First-principles data

* Pb2Sn2As3 in R-3m: rev-vdW-DF2 volume 27 Å³/atom